With r2SCAN, we obtain for Ti2IrSi2 [P4/mbm] a density of states within about 0.2 eV of the Fermi level of 0.468 states/eV per atom.